## Fe3Ti2Zr (P4/mmm), (110) face, t_film = 4.2 Å
DFT (PBEsol) results
surface energy: 2.3 J/m^2

## ScNb2Si2 (P4/mbm), (100) surface, 10.3 Å film
DFT (PBEsol) results
surface energy: 2.8 J/m^2